Computed values

formula & system & theory & remark & lower bound on the base-10 logarithm of the uptake rate on W(110) relative to Si$_3$N$_4$ at 550 °C & upper limit of log10 of the uptake rate on W(110) over that on Si$_3$N$_4$ at 550 °C \\
\hline
W(110) (bare) against a-Si$_3$N$_4$ terminated by NH$_2$ at 4.3 per nm² and NH at 4.3 per nm² & initial uptake of MoCl5 after the inhibitor bis(dimethylamino)dimethylsilane (100 Pa; a full layer wherever it stays), precursor gas at 10 Pa & transition-state theory on rev-vdW-DF2//r2SCAN+rVV10 (no better than guessing on published processes) & this method missed its lab check on sticking probabilities; first steps on ideal surfaces, not a film's selectivity; one patch of a glass that a learned potential made; the limits are for a further step that takes 1 s or no time; the slab has a lower form; this approach missed its lab check on selectivity; uptake on Si3N4 may be too high; uptake on W(110) may be too high & 0.4 & 1.4 \\